DFT results

We ran HSE06@PBE on the (001) facet of monoclinic Hf2S3O (P2_1) (19.7 Å thick film) and found that its theoretical energy gap is 2.41 eV.